| Compound | System | Functional | Remark | Vacancy-hop activation energy relative to Zr self-diffusion (migration barrier difference minus binding energy) [eV] |
|---|---|---|---|---|
| substitutional Pt on the Zr site in amorphous Ru50Zr50 | site-averaged | PBEsol on r2SCAN geometries | the same calculation in r2SCAN missed its lab check; a learned potential made the glass; some hops end in hardly any well; only 1 site gave a value; sites were chosen for an easy hop of the host's atom | 0.10 |